{"compound": "h-BN", "space_group": "No. 194", "system": "(V_{N}–Si_{B}) defect complex, at the measured lattice, charge +1, spin 1/2, about C2 symmetry, nucleus: B with 2 N at 1.41 to 1.42 Å, with the most spin, mean of 2 alike", "method": "DFT-HSE06", "remark": "in a test radical the isotropic part was over 25% off the all-electron value", "isotropic component of the boron-11 hyperfine interaction [MHz]": 182, "b(¹¹B) (A∥ = a + 2b) [MHz]": 18.8}
{"compound": "α-GaN", "system": "(Nᵢ–Al_{Ga}) defect complex, energetically preferred configuration in each charge state", "method": "DFT-HSE06", "remark": "not checked against measurements", "minimum principal component of the elastic dipole tensor for q = 0 (positive = expansive) [eV]": 6.5, "P_2 (q = 0), elastic dipole tensor eigenvalue with P_1 ≤ P_2 ≤ P_3 (positive for expansion) [eV]": 9.9, "highest principal component of the elastic dipole tensor, P_max (charge state 0, positive for expansion of the host) [eV]": 16.6}
{"compound": "monoclinic HfO₂", "system": "(Nᵢ–Ti_{Hf}) defect complex, total magnetic moment 0 μB for q = +3 and 1 μB for q = +2, metastable configuration at q = +3", "method": "HISS + one-dimensional multiphonon theory with HSE06 coupling", "remark": "the host also self-traps holes; the repulsion is overstated; such values missed their lab check badly, and real capture can be far faster", "hole capture cross section by direct multiphonon emission at 300 K for the defect in charge state +2 [cm²]": 7e-21}
{"compound": "a-InZnO (In:Zn = 5:1)", "system": "O atom (bonded to 2 In and 2 Zn; 3.49 Å from the defect) at interstitial H (charge +1; as a hydroxyl; nearest metals Zn at 2.3 Å, Zn at 2.3 Å, In at 2.5 Å, In at 2.6 Å and In at 2.7 Å)", "method": "LAK on r²SCAN geometries", "remark": "such values missed their lab check; a learned potential made the glass", "¹⁷O quadrupolar coupling constant C_Q [MHz]": 3.56}